First-principles data

Q: What does RPBE ΔSCF on r²SCAN+rVV10 geometries give for a surface Rh atom (bonded to 9 Rh, and to O of the adsorbate; level with the adsorbate-free surface's top heavy atom) beside intact adsorbed dicobalt hexacarbonyl tert-butylacetylene on bare (111)-oriented rhodium surface (coverage 1.01 per nm²) (remark: its lab check passed, but had no case like this; at best metastable, as a reacted form is lower)?
A: The Rh 3d5/2 binding energy (referenced to the Fermi level, calibrated to one measured line) is 306.85 eV and the Rh 3d5/2 binding energy shift relative to the substrate peak is -0.37 eV.